With transition-state theory on ωB97M-V//r2SCAN+rVV10, we obtain for HfCl4 adsorbed on a full inhibitor layer of trimethoxy(phenyl)silane (bound by SiPh(OMe)3 + H* → SiC8H11O2* + CH4O; 2.1 per nm²) on a-SiO2 (4.1 OH/nm²) (1.45 nm² supercell) (remark: not checked against measurements; one patch of a glass that a learned potential made; the slab has a lower form; with estimated vibrations) an activation energy for molecular desorption from the Arrhenius equation at 250 °C of 1.65 eV, a log10(k_des/s⁻¹) for molecular desorption at 150 °C of -0.9, a log10(k_des/s⁻¹) for molecular desorption at 250 °C of 2.9 and a log10(k_des/s⁻¹) for molecular desorption at 350 °C of 5.4.